Computed values

PBEsol on r2SCAN+rVV10 geometries run on a free-standing (101) film of 8 cation layers cut from polar orthorhombic (Pca21) ZrO2, polar axis c, with 3 × (O replaced by NH) on each face per 37 Å² cell (remark: not checked against measurements; it may have no barrier to the lower form; sensitive to the arrangement of H; only metastable) finished: vacuum level at the polarization's positive face minus that at its negative face = -1.39 eV